Calculated properties

crystal  symmetry  method  result
Fe1 Ni2 Pt3  Cmmm  AM05  density of states within about 0.2 eV of the Fermi level 0.979 states/eV per atom; spin polarisation near the Fermi level -47.42 %; largest spin moment on one atom 3.088 μB
Al1 Ni1 Pb1  F-43m  LDA  density of states within about 0.2 eV of the Fermi level 0.343 states/eV per atom; mean Fermi velocity 9.474 10⁵ m/s